Calculated properties

* ordered BeTe₀.₇₅Se₀.₂₅ in P4̄m2, No. 115: strained cells' stresses (r2SCAN+rVV10) longitudinal modulus, as AMSET was given it 126 GPa
* Zr3Nb2Ge3 in P63/mcm: r²SCAN phonon-limited resistivity at 300 K along the best direction in r2SCAN, with any correction for spin-orbit coupling 33.00 μΩ cm
* YHfN₂ in R3̄m, No. 166: the bands' velocities (r2SCAN, with PBEsol's spin-orbit correction) plasma energy in r2SCAN, with any correction for spin-orbit coupling 6.40 eV
* NaZnAl in Pnma, No. 62: r²SCAN volume 20.0 Å³ per atom
* Sc₃As₂S in C2/m, No. 12: r2SCAN+rVV10 volume 19.4 Å³ per atom
* FeNiAl5 in Amm2: r²SCAN resistivity at 300 K 49.9 μΩ cm
* Li₃LuI₆ in C2, No. 5: r²SCAN shear modulus 8 GPa, Young's modulus 19 GPa
* A15 V₃Ni, (321)-oriented surface: r²SCAN work function 3.95 eV
* Mg₂Sn₂As₃P in C2, No. 5: G0W0 with spin-orbit coupling calculated band gap 1.57 eV
* zirconium carbosulfide MAX phase: anisotropic Eliashberg theory in r2SCAN superconducting temperature by anisotropic Eliashberg theory in r2SCAN 0.0 K
* FeCo₃ in Pm3̄m, No. 221: r²SCAN shear modulus 68 GPa, Young's modulus 182 GPa
* La4310 (La₄Ni₃O₁₀) in Cmce, No. 64: r²SCAN (remark: the magnetic order is undecided) largest atomic moment 1.30 μB, magnetisation 0.23 T, size of the spin polarisation at Fermi level 100 %, lead of parallel spins over the best other order 0.0 meV per magnetic atom
* W3Sn in Pm-3n: r2SCAN, from the Fermi surface mean plasma frequency 5.45 eV
* γ-triphosphorus pentanitride in Imm2, No. 44: an optimally tuned hybrid calculated band gap 4.65 eV [experiment: P3N5 (amorphous): optical gap 5.1 eV (film, approximate value)]
* dolomite CaMg(CO3)2 in R-3: HSE calculated least direct gap 7.73 eV, density 2.85 g/cm³, energy above competing phases -4 meV/atom [experiment: density 2.85 g/cm³ (dolomite)]
* Ti₃Si in P6₃/mmc, No. 194: r²SCAN net moment 0.00 μB per atom
* Ca₃V₁₀O₂₅ in P1, No. 1: r2SCAN+U energy of formation -2.60 eV per atom
* LaNi₅Ge₂ in Immm, No. 71, (101)-oriented surface, spin-paired calculation: r²SCAN surface energy 1.48 J/m²
* thortveitite-type Mg2As2O7 in C2/m: r2SCANh, of the electrons alone, at long wavelengths birefringence 0.045, refractive index 1.696
* calcium ferrite-type strontium indate: the Bethe-Salpeter equation (on r2SCAN's bands) binding energy of the lowest singlet exciton by the Bethe-Salpeter equation 0.228 eV, separation of the lowest singlet from the first that isn't dark 172 meV, height of the first bright exciton above the lowest singlet 190 meV
* CaCu₃Pt₄O₁₂ in Im3̄, No. 204: r²SCAN density 9.46 g/cm³, energy above competing phases 38 meV/atom
* NaGaW2O8 in P2/c: r2SCAN+U volume 11.6 Å³ per atom
* Y₄Sb₃ in R3̄m, No. 166: DFT-LDA shear modulus 26 GPa, Young's modulus 69 GPa
* Ta2Sn in I4/mmm: r2SCAN, for the best-conducting or the mean polarisation photon energy at which transitions between bands give an ε2 of 1 for the best-conducting or the mean polarisation 0.31 eV